Compound & Symmetry & System & Method & Result \\
\hline
NbW2MoS8 & Pmm2 & S_W^{0} (site 1 of 2), 24-atom supercell & MS1 & mean density of states in a window of roughly ±0.4 eV centred on E_F 0.362 states/eV per atom \\
Ga2AlN2As & Imm2 & Mg_Al, substitution level 1/5 & LDA & mean density of states in a window of roughly ±0.4 eV centred on E_F 0.114 states/eV per atom \\
Ca2YAu3 & Cmmm & neutral Au-on-Y antisite, 24-atom cell & vdW-DF2 & mean density of states in a window of roughly ±0.4 eV centred on E_F 0.610 states/eV per atom \\
ordered In0.5Ga0.5S0.25Te0.75 & R3m & - & HSE06 & mean density of states in a window of roughly ±0.4 eV centred on E_F 0.313 states/eV per atom \\
ScMnFeCoC & Pmmm & - & GGA-PBEsol & mean density of states in a window of roughly ±0.4 eV centred on E_F 0.904 states/eV per atom; spin polarisation near the Fermi level -33.05 %; largest on-site spin moment 1.522 μ_B; magnetocrystalline anisotropy energy (positive for an easy axis) -0.107 meV atom⁻¹; K_u -1.552 MJ/m³; local orbital moment on the most magnetic species 0.031 μ_B \\
Ti5Ta5Si6 & Amm2 & V_Ta^{0} (next to 5 Si, 4 Ta and 6 Ti), 32-atom supercell & r²SCAN & mean density of states in a window of roughly ±0.4 eV centred on E_F 0.635 states/eV per atom \\
Mg2PdZn5 & I4/mmm & Mn substituting for Mg, 1 in 8 & HSEsol & mean density of states in a window of roughly ±0.4 eV centred on E_F 0.266 states/eV per atom; spin polarisation near the Fermi level -5.51 %; largest on-site spin moment 4.249 μ_B \\
Pd5Au2Cu & Pbam & - & r2SCAN+SOC & mean density of states in a window of roughly ±0.4 eV centred on E_F 0.992 states/eV per atom \\